Computed values

Ir [Fm-3m], step along [1-12] on the (110) surface, unreconstructed, one layer high, from the vicinal (11 9 -1) surface with terraces 11.1 Å wide | LDA on rescaled PBEsol geometries (remark: rough, as it depends on the slab's thickness; such dipoles came out smaller than the few measured ones) | step dipole per period along the edge (positive values lower the work function) 0.010 D
cubic Co (cobalt) [Fm$\bar{3}$m, cubic], step running along the [011] direction on the (100) facet, no reconstruction, monolayer-high, from the (7 $\bar{1}$ 1) vicinal surface with 8.6 Å wide terraces | GGA-PBEsol (remark: such dipoles came out smaller than the few measured ones) | step dipole per period along the edge (positive values lower the work function) 0.074 D